ZnSiN₂ [R3̄m, No. 166] | GGA-PBEsol | hole effective mass m_h* harmonically averaged over directions: 0.666 m_0